Simulation summary

compound & case & theory & result \\
\hline
the reactant complex of the gas-phase ligand exchange PtF6 + Si2H6 → PtHF5 + SiH3SiH2F & triplet & ωB97X-D3(BJ) & Si-F bond distance (bond that forms during the reaction) 1.73 angstrom; Si–F Mayer BO (bond made in the reaction) 0.67 \\
gaseous SiFCl & name: chlorofluorosilylene & ωB97X-D3(BJ) & distance between Si and F 1.607 angstrom; distance between Si and Cl 2.074 angstrom; Cl–Si–F interatomic angle 100 degrees \\
gaseous SiF3(NMe2)⁺ & doublet, cation of: (dimethylamino)trifluorosilane & ωB97X-D3(BJ) & r(Si-F) (center to ligand) 1.554 angstrom; distance between Si and N 1.808 angstrom; θ$_{min}$(F–Si–F) 113 degrees; largest F–Si–F bond angle 114 degrees; F–Si–N interatomic angle 105 degrees \\
gas-phase reaction Si(CH3)3(NHSi(CH3)3) + SiF(OSiH3)3 → SiF(CH3)3 + Si(CH3)3(NHSi(OSiH3)3) & second reactant: a molecular model of a fluoride; surface modeled: silica & ωB97X-D3(BJ) & Si-F bond length in the first product (bond formed by the reaction) 1.62 angstrom; MBO(Si–F) for the new bond in the first product 1.07; Hirshfeld stockholder charge on the first product's silicon atom 0.45 e; length of the newly formed Si–N bond in the second product 1.69 angstrom; second-product Mayer bond order for the newly created Si–N bond 1.25; Hirshfeld partial charge on Si at the reaction center of the second product 0.58 e \\
the transition state of the gas-phase silylation SiF4 + SiH4 → SiH3SiF3 + HF & singlet path & ωB97X-D3(BJ) & r_Si–F (breaking bond) 1.89 angstrom; order of the breaking silicon-fluorine bond from Mayer analysis 0.59; r_H–Si (breaking bond) 1.84 angstrom; order of the breaking hydrogen-silicon bond from Mayer analysis 0.33; Si···Si distance (forming bond) 2.55 angstrom; Mayer bond order of the forming Si-Si bond 0.63 \\
intermediate in the aqueous cleavage of the Si-F bond of Si(OH)3-F by H3PO4 & 3 further explicit waters, etchant at 1 mol/L, associative path; at this point: adduct & B3LYP-D4/C-PCM & length of the Si–F bond to the leaving group 1.719 angstrom \\
third transition state in the aqueous cleavage of the Si-F bond of Si(OH)F2-F by water (helped by HF) & 3 further explicit waters, etchant at 1 mol/L, associative path; at this point: Si-F breaks and 3 H transfers & B3LYP-D4/C-PCM & length of the Si–F bond to the leaving group 2.199 angstrom; modulus of the imaginary frequency ω$_{i}$ 248 cm-1 \\
the product complex of the gas-phase ligand exchange RuF5 + SiH2Cl2 → RuHF4 + SiHCl2F & quartet & ωB97X-D3(BJ) & Si-F bond distance (bond that forms during the reaction) 1.58 angstrom; Si–F Mayer BO (bond made in the reaction) 1.17 \\